{"formula": "D03-ordered triiron aluminide", "xc": "DFT-LDA", "remark": "doubtful", "magnetocrystalline anisotropy energy E_MCA (positive favors an easy axis) [meV per atom]": 0.000, "Ku [MJ/m³]": 0.000, "orbital magnetic moment of the most magnetic element [μ_B]": 0.017, "lab value": "magnetic anisotropy constant = -0.008 MJ/m³ (D03, 300 K, ordered)"}
{"formula": "CoPt6Ni", "sg": "P4/mmm, #123", "xc": "DFT (PBEsol)", "remark": "doubtful", "magnetocrystalline anisotropy energy E_MCA (positive favors an easy axis) [meV per atom]": 0.006, "Ku [MJ/m³]": 0.072}